Computed values

## CaGa2TiO6 (R3)
DFT-PBEsol results
conduction-band effective mass: 2.75 mₑ

## MgZn4O5 (I-4)
DFT (r2SCAN) results
conduction-band effective mass: 0.24 mₑ

## H2InBr5 (P1)
rev-vdW-DF2 results
conduction-band effective mass: 0.59 mₑ

## Al5N2P2As (Imm2)
DFT (LDA) results
conduction-band effective mass: 0.37 mₑ

## Cu2B2STeSe2 (C2)
WC results
conduction-band effective mass: 0.34 mₑ

## Tl2TeCl2Br4 (I4/m)
DFT (r2SCAN) results
conduction-band effective mass: 0.59 mₑ

## LiZrPtIn (F-43m)
DFT-PBEsol results
conduction-band effective mass: 1.41 mₑ

## MgCuP (P63mc)
DFT (LDA) results
remark: doubtful
conduction-band effective mass: 0.41 mₑ

## CsNbO3 (R3m)
DFT (r2SCAN) results
conduction-band effective mass: 1.61 mₑ

## SrB2C2 (I4/mcm)
PBEsol+D3(BJ) results
remark: doubtful: the gap is so narrow that the bands may be inverted
conduction-band effective mass: 0.68 mₑ

## BiInO2S (P4mm)
r²SCAN+D3(BJ) results
conduction-band effective mass: 0.35 mₑ

## ScSbO4 (Cmmm)
DFT (r2SCAN) results
conduction-band effective mass: 0.37 mₑ

## Cd3Zn2Se2Te3 (Imm2)
r²SCAN+D3(BJ)-ATM+SOC results
conduction-band effective mass: 0.09 mₑ

## In4Bi3SbS4 (P1)
r²SCAN+rVV10 results
conduction-band effective mass: 0.15 mₑ

## HfPt2S2Se4 (C2/m)
r²SCAN+SOC results
remark: doubtful
conduction-band effective mass: 0.77 mₑ

## SrMgAsI (R-3m)
HSE06+D3(BJ) results
conduction-band effective mass: 0.39 mₑ

## Hg3MgSSe3 (Pm)
SOGGA11 results
conduction-band effective mass: 0.10 mₑ

## Si2STe2Se (Cm)
DFT (LDA) results
conduction-band effective mass: 0.44 mₑ

## TlIn3Br4 (Cmmm)
r²SCAN+SOC results
remark: doubtful
conduction-band effective mass: 0.29 mₑ

## In4Al3Sb6As (R3m)
hybrid DFT (HSE06) results
remark: doubtful: the gap is so narrow that the bands may be inverted
conduction-band effective mass: 0.09 mₑ

## Ti2Hf5C7 (R3m)
r²SCAN+SOC results
conduction-band effective mass: 0.50 mₑ

## TiRuFeGe (F-43m)
DFT (r2SCAN) results
remark: doubtful
conduction-band effective mass: 1.28 mₑ

## CaMgGe (F-43m)
HLE17 results
conduction-band effective mass: 0.49 mₑ

## BeZnI4 (I222)
TASK results
conduction-band effective mass: 0.95 mₑ

## NaMg2GaO4 (I-42m)
DFT (r2SCAN) results
conduction-band effective mass: 0.36 mₑ

## Cd2Hg2Se3Te (P3m1)
TASK results
conduction-band effective mass: 0.05 mₑ

## ScGa4AlAs6 (P3m1)
DFT (r2SCAN) results
remark: doubtful
conduction-band effective mass: 0.93 mₑ

## AlBAs2 (P-4m2), constrained to the AlBP2 lattice
DFT (r2SCAN) results
conduction-band effective mass: 0.40 mₑ

## Cs2Na2SIBr (I4mm)
DFT-PBEsol results
conduction-band effective mass: 0.32 mₑ

## ZnBe4Se2Te3 (I-4m2)
DFT (r2SCAN) results
conduction-band effective mass: 0.31 mₑ

## Na2CdSnBr6 (R3)
DFT (r2SCAN) results
conduction-band effective mass: 0.67 mₑ

## Sr3OS2 (P-3m1)
DFT (LDA) results
conduction-band effective mass: 0.44 mₑ